Q: What does PBEsol give for monoclinic ScInAl2N4 (Pm, monoclinic)?
A: The distance from scandium to the closest atom in its first coordination shell is 2.059 Å and the longest Sc–X distance (X = first-shell neighbor) is 2.139 Å.

Q: What does PBE give for monoclinic ScBAs2 (Cm, monoclinic)?
A: The distance from scandium to the closest atom in its first coordination shell is 2.524 Å and the longest Sc–X distance (X = first-shell neighbor) is 3.452 Å.

Q: What does PBE give for monoclinic Sc5GaN6 (C2/m, monoclinic)?
A: The distance from scandium to the closest atom in its first coordination shell is 2.228 Å and the longest Sc–X distance (X = first-shell neighbor) is 2.282 Å.

Task: estimate the PBE result for monoclinic ordered Sc0.875In0.125N (C2/m, monoclinic).
Answer: distance from scandium to the closest atom in its first coordination shell 2.197 Å and longest Sc–X distance (X = first-shell neighbor) 2.287 Å

Q: What does PBEsol give for monoclinic YSc2AlN4 (C2, monoclinic)?
A: The distance from scandium to the closest atom in its first coordination shell is 2.132 Å and the longest Sc–X distance (X = first-shell neighbor) is 2.325 Å.

Q: What does PBE+D3(BJ) give for monoclinic ScNbS4 (P2/m, monoclinic)?
A: The distance from scandium to the closest atom in its first coordination shell is 2.525 Å and the longest Sc–X distance (X = first-shell neighbor) is 2.559 Å.

Task: estimate the PBEsol result for monoclinic LuScSi2O7 (C2, monoclinic).
Answer: distance from scandium to the closest atom in its first coordination shell 2.096 Å and longest Sc–X distance (X = first-shell neighbor) 2.125 Å

Q: What does PBE give for monoclinic YScSi2O7 (C2, monoclinic)?
A: The distance from scandium to the closest atom in its first coordination shell is 2.124 Å and the longest Sc–X distance (X = first-shell neighbor) is 2.164 Å.

Task: estimate the PBE result for monoclinic Sc2In3AlN6 (Cm, monoclinic).
Answer: distance from scandium to the closest atom in its first coordination shell 2.219 Å and longest Sc–X distance (X = first-shell neighbor) 2.312 Å

Q: What does PBEsol give for monoclinic ScRh6C2S2 (Pm, monoclinic)?
A: The distance from scandium to the closest atom in its first coordination shell is 2.439 Å and the longest Sc–X distance (X = first-shell neighbor) is 2.525 Å.

Task: estimate the PBE result for monoclinic Sc5AlN6 (C2/m, monoclinic).
Answer: distance from scandium to the closest atom in its first coordination shell 2.202 Å and longest Sc–X distance (X = first-shell neighbor) 2.303 Å

Q: What does r²SCAN give for monoclinic Sc2Al3B3N8 (Pm, monoclinic)?
A: The distance from scandium to the closest atom in its first coordination shell is 2.006 Å and the longest Sc–X distance (X = first-shell neighbor) is 2.278 Å.

Task: estimate the r²SCAN result for ScAlN2 (Cm).
Answer: distance from scandium to the closest atom in its first coordination shell 2.059 Å and longest Sc–X distance (X = first-shell neighbor) 2.179 Å

Task: estimate the PBEsol result for Sc3Ga2N5 (C2/m).
Answer: distance from scandium to the closest atom in its first coordination shell 2.145 Å and longest Sc–X distance (X = first-shell neighbor) 2.259 Å

Q: What does PBEsol give for monoclinic YSc2InN4 (Cm, monoclinic)?
A: The distance from scandium to the closest atom in its first coordination shell is 2.213 Å and the longest Sc–X distance (X = first-shell neighbor) is 2.371 Å.